Q: What does DFT-PBEsol give for O diffusion along the Σ5 (310)[001] symmetric tilt grain boundary in bcc Mo (remark: the same calculation in r2SCAN missed its lab check)?
A: The energy of the segregated solute minus that at its most stable site in bulk Mo is -2.22 eV.

Task: estimate the one-shot HSE06 on r²SCAN+rVV10 orbitals and geometries result for a freestanding (011)-oriented monoclinic ZrO₂ (P21/c) thin film with a thickness of 8 cation layers (after adsorption of 3 H₂O per 38 Å² on each of the two surfaces) (remark: not checked against measurements; sensitive to the arrangement of H).
Answer: ionization potential change ΔI compared with the bare slab (bulk valence band top to vacuum level, both faces averaged) -0.31 eV